Calculated properties

Within r²SCAN, VAu₃O₄ (space group P3̄m1) is found to have a net moment of 0.0 μB/atom.
MgAl2S4 (space group I-4) was studied in r2SCANh, where its net moment equals 0.0 μB/atom.
Within r2SCAN+rVV10, GaAg₃SrSe₄ (space group Fdd2) is found to have a net moment of 0.0 μB/atom.
yttrium platinum borocarbide (YPt₂B₂C) (space group I4/mmm) was studied in r²SCAN, where its net moment equals 0.0 μB/atom.
Sb3Te7 (space group I4/mmm) was studied in r2SCAN+rVV10, where its net moment equals 0.0 μB/atom.
Within r2SCAN+U, nickel orthosilicate (Ni₂SiO₄) (space group Pnma) is found to have a net moment of 0.0 μB/atom.
Within r2SCAN+rVV10, rock-salt zirconium monosulfide (space group Fm3̄m) is found to have a net moment of 0.0 μB/atom.
VTi₂Li₂N₅ (space group Cc) was studied in r²SCAN, where its net moment equals 0.0 μB/atom.
TaPd2Se4 (space group Pmc21) was studied in r2SCAN+rVV10, where its net moment equals 0.0 μB/atom.
Cd₃Cu₇Ni₅Sc₃ (space group P6₃mc) was studied in r2SCAN+rVV10, where its net moment equals 0.0 μB/atom.
Within r²SCAN, In₃YN₄ (space group Pnma) is found to have a net moment of 0.0 μB/atom.
Within r2SCAN+U, FeMn₂LuSr₂O₉ (space group Pnma) (remark: the magnetic order is undecided) is found to have a net moment of 0.7 μB/atom.